Calculated properties

the reaction CH2C(C)CHC* → CH2CCHC* + C* on Ru(0001) was studied in rev-vdW-DF2, where its C-C distance in the transition state (breaking bond) equals 1.92 Å, its magnitude of the transition state's imaginary frequency (rigid slab) equals 449 cm-1, its net Bader charge on the adsorbate in the transition state equals -1.23 e and its zero-point correction to the forward barrier equals -0.10 eV.

CHCHC* → CHC* + CH* on Si-terminated NiSi₂(111) was studied in rev-vdW-DF2 (remark: a much lower path may exist), where its C-C distance in the transition state (breaking bond) equals 2.31 Å, its magnitude of the transition state's imaginary frequency (rigid slab) equals 342 cm-1, its net Bader charge on the adsorbate in the transition state equals -3.20 e and its zero-point correction to the forward barrier equals -0.12 eV.

Within rev-vdW-DF2, the reaction CCHC(CHC)CHC* → CCHCCHC* + CHC* on Co(0001) is found to have a C-C distance in the transition state (breaking bond) of 2.03 Å, a magnitude of the transition state's imaginary frequency (rigid slab) of 396 cm-1, a net Bader charge on the adsorbate in the transition state of -1.81 e and a zero-point correction to the forward barrier of -0.09 eV.

Within rev-vdW-DF2, scission of a ring bond in cyclo[CCCH(O)CHCHCH]*, yielding CHCHCHCCCHO*, on Mo(110) is found to have a C-C distance in the transition state (breaking bond) of 1.95 Å, a magnitude of the transition state's imaginary frequency (rigid slab) of 447 cm-1, a net Bader charge on the adsorbate in the transition state of -2.35 e and a zero-point correction to the forward barrier of -0.12 eV.

CH₃CH* → CH₃* + CH* on Ir(211) was studied in rev-vdW-DF2, where its C-C distance in the transition state (breaking bond) equals 1.94 Å, its magnitude of the transition state's imaginary frequency (rigid slab) equals 384 cm-1, its net Bader charge on the adsorbate in the transition state equals -0.18 e and its zero-point correction to the forward barrier equals -0.07 eV.

Within rev-vdW-DF2, breakdown of CH₃C already adsorbed on Al-terminated RuAl(100) into CH₃* and adsorbed C is found to have a C-C distance in the transition state (breaking bond) of 2.23 Å, a magnitude of the transition state's imaginary frequency (rigid slab) of 359 cm-1, a net Bader charge on the adsorbate in the transition state of -2.37 e and a zero-point correction to the forward barrier of -0.09 eV.

Within rev-vdW-DF2, breakdown of CHCHCH already adsorbed on Ni/Si-terminated NiSi(111) into C₂H₂* and CH* (remark: a much lower path may exist) is found to have a C-C distance in the transition state (breaking bond) of 2.24 Å, a magnitude of the transition state's imaginary frequency (rigid slab) of 235 cm-1, a net Bader charge on the adsorbate in the transition state of -3.08 e and a zero-point correction to the forward barrier of -0.10 eV.

the reaction CCHCHCC* → CHCHCC* + C* on Al/Rh-terminated RhAl(110) was studied in rev-vdW-DF2 (remark: the barrier may be too low, as DFT didn't follow the whole path), where its C-C distance in the transition state (breaking bond) equals 2.23 Å, its magnitude of the transition state's imaginary frequency (rigid slab) equals 211 cm-1, its net Bader charge on the adsorbate in the transition state equals -1.92 e and its zero-point correction to the forward barrier equals -0.08 eV.

Within rev-vdW-DF2, the reaction CHCCHCHC* → CCHCHC* + CH* on Mo/Si-terminated tetragonal MoSi2(110) is found to have a C-C distance in the transition state (breaking bond) of 2.37 Å, a magnitude of the transition state's imaginary frequency (rigid slab) of 247 cm-1, a net Bader charge on the adsorbate in the transition state of -3.79 e and a zero-point correction to the forward barrier of -0.07 eV.

Within rev-vdW-DF2, CH₃CO* → CH₃* + CO* on Rh(211) is found to have a C-C distance in the transition state (breaking bond) of 1.83 Å, a magnitude of the transition state's imaginary frequency (rigid slab) of 420 cm-1, a net Bader charge on the adsorbate in the transition state of -0.24 e and a zero-point correction to the forward barrier of -0.08 eV.

the CH₂CHCH₂* → CH₂CH* + CH₂* step on the Ni-terminated (100) facet of δ-Ni₂Si, indexed with b < a < c was studied in rev-vdW-DF2, where its C-C distance in the transition state (breaking bond) equals 2.10 Å, its magnitude of the transition state's imaginary frequency (rigid slab) equals 238 cm-1, its net Bader charge on the adsorbate in the transition state equals -0.90 e and its zero-point correction to the forward barrier equals -0.07 eV.

Within rev-vdW-DF2, the reaction CHCHCHCHCH* → CHCHCH* + C2H2* on Si-terminated MnP-type RhSi(011) (axes b < a < c) is found to have a C-C distance in the transition state (breaking bond) of 2.14 Å, a magnitude of the transition state's imaginary frequency (rigid slab) of 349 cm-1, a net Bader charge on the adsorbate in the transition state of -2.15 e and a zero-point correction to the forward barrier of -0.10 eV.